Task: estimate the DFT-HSE06 result for SnCaBaAs₂ (Cmc2₁).
Answer: volume per atom 30.4 Å³/atom